Calculated properties

1. AgSc$_{15}$O$_{16}$(SeO$_{3}$)$_{8}$ (space group P1): HSE06 calculated VBM–CBM gap 2.56 eV
2. Ti$_{2}$Ni$_{4}$Pd$_{5}$Al (space group P4/mmm): r2SCAN ρ 9.35 g cm⁻³, energy above the lowest-energy combination of other phases 48 meV per atom, energy of cohesion 4.87 eV atom⁻¹, density of states at the Fermi level 0.35 per eV per atom
3. MoRe$_{3}$C$_{2}$ (space group P$\bar{6}$m2): r2SCAN ρ 16.08 g cm⁻³, energy above the lowest-energy combination of other phases 4 meV per atom, energy of cohesion 7.34 eV atom⁻¹, density of states at the Fermi level 0.28 per eV per atom
4. BaRe2P2 (space group I4/mmm): r2SCAN formation energy -0.63 eV atom⁻¹
5. Hf8Zr8C12F9 (space group P-3m1), (10-10) surface, slab: large: RPBE adsorption energy of CO calculated with the RPBE functional -3.22 eV
6. Hf$_{2}$CuAl$_{3}$ (space group P6$_{3}$/mmc): r2SCAN mean energy for a set of vacant lattice sites 2.15 eV
7. InSe (space group Pnnm): evGW0 from r²SCAN evGW0 direct band gap 1.99 eV [expt.: InSe (hexagonal layered): smallest direct gap = 1.4 eV]
8. AgCoSbTe$_{3}$ (space group P2$_{1}$): r²SCAN+rVV10 formation energy -0.07 eV atom⁻¹
9. Ba$_{2}$HfSnO$_{6}$ (space group Fm$\bar{3}$m): r²SCAN+rVV10 bulk modulus K 171 GPa
10. praseodymium aluminum carbide (PrAl3C3) (space group P-6m2, hexagonal), (0001) face: r2SCAN (remark: may be polar) surface energy 1.83 J m-2
11. Y2BeS4 (space group Pnma): r2SCAN mean atomic volume 22.7 Å³/atom
12. MgNiO$_{3}$ (0001) (space group R$\bar{3}$): r²SCAN+rVV10 semi-local DFT ionization potential (IP) 8.17 eV, semi-local DFT electron affinity (EA) 6.54 eV